formula & case & functional & remark & result \\
\hline
surface decomposition of SiF₃I* to SiF₃* + I* on the Si termination of tetragonal-phase WSi₂(112) & - & optB88-vdW//rev-vdW-DF2 & not checked against measurements & reaction energy with each species adsorbed separately -1.47 eV \\
formation of dmap* and SiH₃* from SiH₃OCH(CH₂N(CH₃)₂)(CH₃)* on the NiSi(111) surface terminated by Ni and Si & dmap: 1-dimethylamino-2-propoxide & RPBE//rev-vdW-DF2 & not checked against measurements & reaction energy with each species adsorbed separately -1.23 eV \\
Si(110):H with one Si–H bond per top-layer atom & reaction Si-H* + SiH4 → Si-SiH3* + H2, 1.25 nm² cell & optB88-vdW//r2SCAN+rVV10 & not checked against measurements & reaction energy from the separated reactants to the adsorbed products -0.18 eV; reaction energy from the separated reactants to the separated products -0.12 eV; energy cost of desorbing the volatile by-product 0.06 eV \\
the reaction HCO* → CO* + H* on Si-terminated tetragonal MoSi2(112) & - & rev-vdW-DF2 & not checked against measurements & reaction energy with each species adsorbed separately 0.17 eV \\